Computed values

vdW-DF2 gives tetragonal SrPdAuSi2 (#119) (+2.4% uniaxial strain along [110]) a density of states within about 0.2 eV of the Fermi level of 0.467 states/eV per atom, an energy relative to the unstrained cell of 1.196 meV/atom and a uniaxial stress, positive in tension of 0.825 GPa.